When a free-standing (0001) film of hexagonal La2O3, space group P-3m1, 6 cation layers thick (1 Lu on La sites per 53 Å² surface cell, in the first cation layer, 2×2 supercell, bare, hkl referred to 3.9 × 3.9 × 6.1 Å) is calculated with one-shot HSE06 on r²SCAN+rVV10 orbitals and geometries (remark: the same calculation in r2SCAN+rVV10 missed its lab check), the Lu dopant segregation energy referenced to the mid-film position, negative for favorable segregation is 0.360 eV per Lu.